Calculations on Ga3Al2P2Sb3 (I-4m2, #119) with r2SCAN yield a volume per atom of 25.3 Å³/atom.
Calculations on post-perovskite CaRhO3 with r2SCAN yield a volume per atom of 11.1 Å³/atom.
Calculations on SrAuNi4 (P-6m2, #187) with PBEsol yield a volume per atom of 15.3 Å³/atom.
Calculations on IrAsF6 (R-3, #148) with HSE06 yield a volume per atom of 14.1 Å³/atom.